Calculated properties

| Crystal | Space group | Method | Result |
|---|---|---|---|
| CsRbAuSb | P2_1/m | r²SCAN+rVV10 | mean phonon frequency (Cs) 51 cm-1; mean phonon frequency (Rb) 70 cm-1; mean phonon frequency (Au) 64 cm-1; mean phonon frequency (Sb) 102 cm-1 |
| MgAl2TeS6 | C2/c | r2SCAN | mean phonon frequency (Mg) 227 cm-1; mean phonon frequency (Al) 320 cm-1; mean phonon frequency (Te) 116 cm-1; mean phonon frequency (S) 239 cm-1 |
| La3UO6Cl3 | P6_3/m | r2SCAN | mean phonon frequency (La) 120 cm-1; mean phonon frequency (U) 158 cm-1; mean phonon frequency (O) 382 cm-1; mean phonon frequency (Cl) 159 cm-1 |
| TiFeRhGa | F-43m | r2SCAN | mean phonon frequency 211 cm-1; Debye temperature of the mean phonon frequency 405 K; widest phonon gap 0 cm-1; zero point energy 39.3 meV/atom; isochoric specific heat at 298 K 0.330 J/(g K) |
| Ba7Al(BO3)6 | R-3 | r2SCAN | mean phonon frequency 436 cm-1; Debye temperature of the mean phonon frequency 837 K; widest phonon gap 233 cm-1; zero point energy 81.2 meV/atom; isochoric specific heat at 298 K 0.417 J/(g K) |
| Co2Mn3O8 | Pmn21 | r²SCAN+U | mean phonon frequency (Co) 212 cm-1; mean phonon frequency (Mn) 345 cm-1; mean phonon frequency (O) 485 cm-1 |
| Mg4Se3S | Pm-3m | r2SCAN | mean phonon frequency (Mg) 203 cm-1; mean phonon frequency (Se) 139 cm-1; mean phonon frequency (S) 194 cm-1 |
| AgScSe2 | P-3m1 | r2SCAN | mean phonon frequency (Ag) 58 cm-1; mean phonon frequency (Sc) 189 cm-1; mean phonon frequency (Se) 137 cm-1 |